compound & symmetry & system & method & remark & defect formation energy [eV] \\
\hline
Sn$_3$Ge$_7$Si$_2$ & Cm & neutral Ge vacancy defect (Vac$_\text{Ge}$) (site 5 of 7), 36-atom host supercell, chemical potentials taken from the elemental phases & HSE & doubtful: it includes the strain energy of another functional's geometry & 2.64 \\
HfTaV$_2$Ge$_2$ & P4mm & neutral Hf-on-vanadium antisite defect (Hf$_\text{V}$), 24-atom host supercell, chemical potentials taken from the elemental phases & GGA-PBEsol & - & 0.57 \\
TaSiC$_2$ & R3m & neutral Ta vacancy defect (Vac$_\text{Ta}$), 28-atom host supercell, chemical potentials taken from the elemental phases & LAK & doubtful: it includes the strain energy of another functional's geometry & 2.82 \\
Ta3Pd & Pm-3n & neutral Pd-on-Ta antisite, 32-atom cell, Pd-rich & HSE & doubtful: it includes the strain energy of another functional's geometry & -0.43 \\
Ba$_3$Ti$_2$MoO$_9$ & P-3m1 & neutral O vacancy defect (Vac$_\text{O}$) (next to 1 Mo and 1 Ti), 30-atom host supercell, chemical potentials taken from the elemental phases & GGA-PBEsol & - & 5.82 \\
Hf$_2$ZrNi$_4$Sb$_4$ & I-42m & neutral Sb-on-Hf antisite defect (Sb$_\text{Hf}$), 33-atom host supercell, chemical potentials taken from the elemental phases & BEEF-vdW & doubtful: it includes the strain energy of another functional's geometry & 3.04 \\
NbReS$_2$Te$_2$ & Imm2 & neutral Te vacancy defect (Vac$_\text{Te}$) (next to 2 Nb and 1 Re), 36-atom host supercell, chemical potentials taken from the elemental phases & HSE & doubtful: it includes the strain energy of another functional's geometry & 1.51 \\
Ba3SrTa2O9 & P63/m & neutral Ba vacancy (12-fold site), 30-atom cell, from the pure elements & LDA & doubtful: it includes the strain energy of another functional's geometry & 10.15 \\
MgHfTi$_2$C & P4/mmm & neutral Hf vacancy defect (Vac$_\text{Hf}$), 30-atom host supercell, chemical potentials taken from the elemental phases & LDA & doubtful: it includes the strain energy of another functional's geometry & 4.07 \\
SrLaTi$_2$O$_6$ & I-42m & neutral La-on-Sr antisite defect (La$_\text{Sr}$), 40-atom host supercell, chemical potentials taken from the elemental phases & HSE & doubtful: it includes the strain energy of another functional's geometry & 0.05 \\
Ru$_2$Cl$_5$I & Amm2 & neutral Cl vacancy defect (Vac$_\text{Cl}$) (site 2 of 3), 32-atom host supercell, chemical potentials taken from the elemental phases & rVV10 & - & 2.69 \\
Zr$_2$TiAl$_3$ & P6$_3$/mmc & neutral Zr-on-Ti antisite defect (Zr$_\text{Ti}$), 36-atom host supercell, chemical potentials taken from the elemental phases & GGA-PBEsol & - & 0.51 \\